Relaxed structures from a DFT study of the gas-phase abstraction Mo((CH3)3CN)2Cl2 + OH → Mo(CH3C(CH2)(CH3)N)((CH3)3CN)Cl2 + H2O

They can include metastable forms and fragments. Learned potentials proposed many of the starting structures.

The reactants' complex (8 C, 2 Cl, 19 H, 1 Mo, 2 N and 1 O atoms, doublet), relaxed in ωB97X-D3(BJ):
33
pbc="F F F"
Mo -0.873 -1.305 -0.259
C -3.174 1.62 -0.979
H -3.584 2.632 -1.121
H -3.44 1.26 0.025
H -3.622 0.953 -1.732
C -1.641 1.672 -1.145
C -1.007 2.561 -0.06
H -1.273 2.192 0.94
H 0.089 2.564 -0.159
H -1.371 3.594 -0.176
C -1.254 2.139 -2.555
H -1.679 1.468 -3.316
H -1.635 3.158 -2.73
H -0.16 2.148 -2.673
N -1.149 0.349 -0.954
C 1.773 -2.385 1.969
H 2.704 -2.552 2.531
H 1.488 -3.321 1.466
H 0.974 -2.109 2.673
C 1.985 -1.264 0.941
C 2.292 0.072 1.631
H 1.473 0.346 2.313
H 2.416 0.873 0.887
H 3.224 -0.017 2.211
C 3.057 -1.637 -0.089
H 4.023 -1.782 0.417
H 3.169 -0.84 -0.84
H 2.785 -2.567 -0.609
N 0.739 -1.09 0.235
Cl -0.665 -2.457 -2.274
Cl -1.942 -0.481 1.756
O -1.623 -2.928 0.419
H -2.1 -2.865 1.256
